First-principles data

DFT-r2SCAN gives Sc3BiSbTe (P2/m) (superlattice with a 1 + 1 repeat) an average distance d_avg from Sb to the 6 nearest atoms of 2.933 Å and an average distance d_avg from Bi to the 6 nearest atoms of 2.959 Å.